A V_{Ga} center in monoclinic gallium sesquioxide (charge -1, spin 1, on the Ga site with 4 O at a mean 1.84 Å, about C2h symmetry, nucleus: Ga with 4 O at 1.82 to 1.86 Å, 4.28 Å from the atom with the most spin, mean of 2 alike) was studied in DD-PBE0 on HSE06 geometries (remark: the isotropic part lacks core polarization), where its isotropic ⁶⁹Ga hyperfine coupling a equals -1.95 MHz and its axial ⁶⁹Ga hyperfine coupling b (A∥ = a + 2b) equals 0.18 MHz. a free pair of neutral silver and iridium atoms (lowest electronic state found, relative to the separate atoms) was studied in scalar-relativistic MP2 (remark: not checked against measurements), where its interaction energy (0.4 Å apart) equals 8066.5 eV, its interaction energy (0.9 Å apart) equals 436.0 eV and its interaction energy (1 Å apart) equals 267.9 eV. Within r2SCAN meta-GGA, molecular O2 at an interstitial site in a-In-Zn-O (In:Zn atomic ratio 1:5) (charge 0, as a triplet O2 molecule, with O bonded to Zn at 2.27 Å, and O bonded to Zn at 2.34 Å, Zn at 2.50 Å) (remark: a learned potential made the glass) is found to have a O-O bond length of 1.232 Å, a highest harmonic wavenumber of the defect's atoms, with the host held of 1370 cm-1 and a mean Bader charge of that O of -0.14 e. The band of the symmetric Si-H stretch of SiH2 bonded to C and Ge (one mode per cell) at the reacting site after the step SiH3CH3(g) → SiH2CH3* + H* (at neighbouring atoms of two dimers in one row (bare Si and bare Ge)) on Si(001)-2×1 surface without adsorbates (2.4 nm² cell) was studied in DFT (PBEsol) (remark: not checked against measurements; the product may have lower forms), where its infrared intensity (per cell, field normal to the surface) equals 24 km/mol. Within transition-state theory on ωB97M-V//r2SCAN+rVV10, the ligand transfer F* + HCl → Cl* + HF, which hands Cl to a top Hf atom (originally bonded to 6 F) on HfF4 (100) (1.52 nm² cell) (remark: r2SCAN+rVV10 missed its lab check on barriers; the products lie above the transition state) is found to have a log10 of the rate of crossing the barrier in s⁻¹ (from the gas at 1 Torr, per free site, 150 °C) of 2.0, a log10 of the rate of crossing the barrier in s⁻¹ (from the gas at 1 Torr, per free site, 250 °C) of 2.0, a log10 of the rate of crossing the barrier in s⁻¹ (from the gas at 1 Torr, per free site, 350 °C) of 2.1, a log10 of the rate constant of crossing the barrier in s⁻¹ (from the adsorbed state, 150 °C) of 5.4, a log10 of the rate constant of crossing the barrier in s⁻¹ (from the adsorbed state, 250 °C) of 6.8 and a log10 of the rate constant of crossing the barrier in s⁻¹ (from the adsorbed state, 350 °C) of 7.8. Within PBE0-D3(BJ)//ωB97X-D3(BJ), dissociative electron attachment to gas-phase SiH(CF3) forming CF3⁻ and SiH (remark: not checked against measurements) is found to have a thermochemical threshold energy at 0 K of 1.35 eV. A vacancy of Al next to a vacancy of O in rhombohedral LaAlO3 (space group R-3c) (charge -1, atom: Al with 5 O at 1.77 to 1.87 Å, 2.1 Å from the defect) was studied in r2SCAN meta-GGA, where its Bader charge of Al (ground state) equals 2.48 e and its change in the Bader charge of Al (from the perfect crystal) equals -0.04 e. the H-transfer step from adsorbed CH3NHC to the W(110) surface, CH3NHC* → CH3NC* + H* was studied in harmonic transition-state theory on RPBE//rev-vdW-DF2, where its log10 of the forward rate constant in s⁻¹ (200 °C) equals 4.3, its log10 of the forward rate constant in s⁻¹ (300 °C) equals 6.0, its log10 of the forward rate constant in s⁻¹ (400 °C) equals 7.2 and its log10 of the backward rate constant in s⁻¹ (300 °C, per site at unit coverages) equals -0.2. a bilayer of α-In2Se3-type Ga2S3 (fourfold side down) sliding from AbBcA BcCaB to AbBcA CaAbC stacking (sites lettered from the bottom, anions in capitals) was studied in r2SCAN+rVV10 (remark: not checked against measurements; a change to the β form may be easier than sliding), where its sliding barrier (out of AbBcA BcCaB stacking) equals 14.92 meV per unit cell, its sliding barrier per area (out of AbBcA BcCaB stacking) equals 1.334 meV/Å² and its sliding barrier (out of AbBcA CaAbC stacking) equals 14.25 meV per unit cell. Within rev-vdW-DF2, cyclo[CH(SiH3)CHCHCHCH] adsorbed on Si/Ti-terminated C54-TiSi2(131) (axes a < b < c) (remark: this method missed its lab check) is found to have an adsorption energy (negative if bound) of -2.38 eV and a formation energy (against SiH4(g), CH4(g) and H2(g)) of 3.62 eV. the reaction MoO(acac)2* → MoO(acac)* + acac* on Mo(110) (acac: acetylacetonate) was studied in r2SCAN+rVV10//rev-vdW-DF2 (remark: the same calculation in rev-vdW-DF2 missed its lab check; the barrier may be far too high, as the path may not begin at the reactant's lowest pose), where its activation barrier from the adsorbed reactant equals 0.56 eV. Within rev-vdW-DF2, C at a subsurface interstitial site of Pd(100) (1.6 C atoms/nm², most stable site 2.15 to 4.3 Å deep) is found to have a height of C above the clean surface's top atoms of -3.81 Å, a distance from C to the nearest Pd of 2.02 Å and a Bader charge of C of -0.30 e. Within ωB97X-D3(BJ), the Al(CH3)Cl2···SiCl3CH3 product complex formed by gas-phase ligand exchange between Al(CH3)2Cl and SiCl4 (singlet) is found to have an entropy at 298 K and 1 bar relative to the separated reactants of -158.5 J/(mol K), a Al-Cl distance (additional bond between the two reactants) of 2.50 Å, a Al-Cl Mayer bond order (additional bond between the two reactants) of 0.38 and a total Hirshfeld charge on the first reactant's atoms of 0.00 e. The reaction [C2H3O2]* + Ru(dmbd)(CO)3 → [C2H3O2]Ru(dmbd)(CO)2* + CO (Ru(dmbd)(CO)3 = tricarbonyl(2,3-dimethylbutadiene)ruthenium) at a full inhibitor layer of acetic acid (bound by AcOH + NH2* → C2H3O2* + NH3; 4.3 per nm²) on amorphous Si3N4 with 4.3×10¹⁴ cm⁻² NH2 and 4.3×10¹⁴ cm⁻² NH (1.16 nm² cell) was studied in HSE06-D3(BJ)//r2SCAN+rVV10 (remark: not checked against measurements; from a constrained structure, not a true saddle; its edge-sharing tetrahedra may be unusually reactive; one patch of a glass that a learned potential made; the slab has a lower form; the true top may be higher), where its transition-state energy (relative to the separated reactants) equals 1.29 eV and its activation barrier (from the adsorbed state) equals 2.00 eV. An O atom (bonded to 2 In and 2 Zn; 3.16 Å from the defect) at an O vacancy holding one H (charge +1; as H on metal; the missing O was bonded to 1 In, 1 Ga and 1 Zn; nearest metals Ga at 2.0 Å, In at 2.1 Å, Zn at 2.7 Å, In at 3.1 Å and Ga at 3.4 Å) in amorphous InGaZnO4 (cooled at 270 K/ps) was studied in LAK on r2SCAN geometries (remark: such values missed their lab check; a learned potential made the glass; the sign means little, as η is near 1), where its quadrupole coupling C_Q of ¹⁷O equals 2.04 MHz. Al4Ca in amorphous form (melt-quenched) was studied in DFT (PBEsol) (remark: a learned potential made the glass), where its density of states at the Fermi level equals 0.43 states/(eV atom) and its energy above the I4/mmm crystal equals 0.092 eV/atom.